Calculated properties

We ran r2SCAN on ordered Ba₀.₈₇₅Ca₀.₁₂₅ (space group Fm-3m, no. 225) and found that its log moment slope with log volume is 0.97 and its hydrostatic bulk modulus is 8.3 GPa.
We ran r2SCAN on NiScS₂ (space group P3m1, no. 156) and found that its interband ε2 (3 eV) is 6.8 and its interband ε2 (5 eV) is 4.9.
We ran r2SCAN on AgTeO₄ (space group P-1, no. 2) and found that its sizes of spin moments (with spin-orbit coupling, Ag) is 0.26 μB.
We ran r2SCAN on Pd4InAl3 (space group R-3m) and found that its mean Bader charge (Pd) is -1.46 e, its mean Bader charge (In) is 0.58 e and its mean Bader charge (Al) is 1.76 e.